Simulation summary

[transition-state theory on optB88-vdW//r²SCAN+rVV10 (no better than guessing on published processes)] clean copper (111) versus OH-terminated amorphous SiO2 (4.1 OH/nm²), initial uptake of bis(cyclopentadienyl)dimethylhafnium after the inhibitor bis(dimethylamino)dimethylsilane (100 Pa; a full layer wherever it stays), precursor supplied at 10 Pa (remark: r2SCAN+rVV10 missed its lab check on sticking probabilities; first steps on ideal surfaces, not a film's selectivity; one patch of a glass that a learned potential made; the limits are for a further step that takes 1 s or no time; the slab has a lower form; this approach missed its lab check on selectivity; uptake on Cu(111) may be too high; uptake on SiO2 is rough): lower limit of log10 of the uptake rate on Cu(111) over that on SiO2 (150 °C) = 1.3, lower limit of log10 of the uptake rate on Cu(111) over that on SiO2 (250 °C) = 0.9, lower limit of log10 of the uptake rate on Cu(111) over that on SiO2 (350 °C) = 0.9, upper limit of log10 of the uptake rate on Cu(111) over that on SiO2 (150 °C) = 7.0, upper limit of log10 of the uptake rate on Cu(111) over that on SiO2 (250 °C) = 5.8, upper limit of log10 of the uptake rate on Cu(111) over that on SiO2 (350 °C) = 5.0